Calculated properties

[r²SCAN] underdense amorphous InGaZnO4 of density 4.75 g/cm³, O atom (bonded to 2 In and 1 Zn; 2.55 Å from the defect) at interstitial H (charge -1; as a hydroxyl; nearest metals Zn at 2.4 Å, In at 2.7 Å, In at 2.8 Å, Zn at 2.9 Å and In at 2.9 Å) (remark: not checked against measurements; a learned potential made the glass; metals trap two of the electrons, and in HSE06 such forms are almost never as stable as charge +1; includes a lasting rearrangement of the glass; without the cell's charged background, about 0.2 eV higher per unit of positive charge; with the core hole its sign may differ): initial-state O 1s core-level shift (CLS) from the mean O binding energy in the defect-free film = -0.05 eV, change in the atom's initial-state O 1s binding energy on introducing the defect = 0.68 eV